the gas-phase conversion of SiH(CH$_{3}$)$_{3}$ to SiH(CH$_{3}$)$_{2}$(OCHO) via protonolysis by HCOOH with release of CH$_{4}$ was studied in transition-state theory with Eckart tunneling on ωB97M-V//ωB97X-D3(BJ) (remark: this method missed its lab check on rates), where its log₁₀ reaction probability per collision (100 °C, high-pressure limit) equals -27.3, its log₁₀ reaction probability per collision (200 °C, high-pressure limit) equals -22.8, its log₁₀ reaction probability per collision (300 °C, high-pressure limit) equals -19.8 and its log₁₀ reaction probability per collision (400 °C, high-pressure limit) equals -17.6.

Within HSE, interstitial hydrogen close to the interface of m-HfO$_{2}$(001) with amorphous SiO$_{2}$ (4.7 Å into the monoclinic HfO2 from interface 1, bonded to 1 O at charge +1, bonded to 3 Hf at charge -1, Fermi level at the VBM of monoclinic HfO2, against H2 molecules) (remark: one site in one model; the H stays a proton, with its electrons on the stack's own atoms; not checked against measurements) is found to have a formation energy of the 0 charge state of 2.68 eV.

Within r²SCAN, an O atom (bonded to 3 In; 3.94 Å from the defect) at interstitial H (charge +1; as a hydroxyl; nearest metals Zn at 2.2 Å, In at 2.5 Å, In at 2.6 Å, In at 2.7 Å and In at 2.9 Å) in a-InGaZnO (In:Ga:Zn = 10:1:1) (remark: such values missed their lab check; a learned potential made the glass) is found to have a ¹⁷O quadrupole coupling constant (C_Q) of -2.95 MHz and a quadrupolar asymmetry parameter η$_{Q}$ of 0.46.

Cu [Fm-3m] (in tension along [100], other stresses relaxed) was studied in r²SCAN (remark: past the first instability in r2SCAN), where its d(Cu–Cu) (most elongated Cu–Cu bond, tensile strain ε = 10%) equals 2.618 Å, its d(Cu–Cu) (most elongated Cu–Cu bond, tensile strain ε = 12.5%) equals 2.644 Å, its d(Cu–Cu) (most elongated Cu–Cu bond, tensile strain ε = 15%) equals 2.673 Å, its d(Cu–Cu) (most elongated Cu–Cu bond, tensile strain ε = 17.5%) equals 2.704 Å, its d(Cu–Cu) (most elongated Cu–Cu bond, tensile strain ε = 20%) equals 2.734 Å and its d(Cu–Cu) (most elongated Cu–Cu bond, tensile strain ε = 22.5%) equals 2.766 Å.